Computed values

B₅P₃Sb₂ (R3m, #160), (0001) plane strained biaxially by +3% by DFT-r2SCAN (remark: without LO-TO splitting) => highest optical phonon frequency at Γ 783 1/cm
InSe (C2/m), -3% uniaxial strain along [001] by HSE06+D3 (remark: without LO-TO splitting) => highest optical phonon frequency at Γ 227 1/cm [experiment: unstrained InSe (γ (3R), R3m): highest zone-centre phonon = 225 cm⁻¹ (single crystal, A1 nonpolar mode, Raman scattering)]
PtHf₂S₅Se (P3m1, #156), uniaxially strained by +2% along [11̄00], zero transverse strain by HSE06+D3(BJ) (remark: without LO-TO splitting) => highest optical phonon frequency at Γ 353 1/cm
InGa₂AsSb₂ (Imm2, #44), +3% uniaxial deformation along [001] by DFT-r2SCAN (remark: without LO-TO splitting) => highest optical phonon frequency at Γ 228 1/cm
LuAP (LuAlO₃) (Pmc2₁, #26) by DFT-r2SCAN (remark: without LO-TO splitting) => highest optical phonon frequency at Γ 838 1/cm
IrCoLuGe₂ (I4̄m2, #119), lattice parameters set to LaCoIrGe₂ values by PET-OMat-S (machine-learned potential) (remark: without LO-TO splitting) => highest optical phonon frequency at Γ 236 1/cm
Li2Be2PSb (P4mm) by PET-OMAD-S (machine-learned potential) (remark: without LO-TO splitting) => highest optical phonon frequency at Γ 534 1/cm
GaAl₂Ag₃Sc₃Li₃ (Imm2, #44), (001) plane strained biaxially by +0.5% by PET-MAD-S 1.6 (machine-learned potential) (remark: without LO-TO splitting) => highest optical phonon frequency at Γ 387 1/cm